| Compound | Symmetry | Method | Lowest ω_opt(Γ) (< 0 if imaginary) [cm^-1] |
|---|---|---|---|
| ordered In0.4Ga0.2Al0.4Sb | R3m, rhombohedral | PET-OMat-S (machine-learned potential) | 27.41 |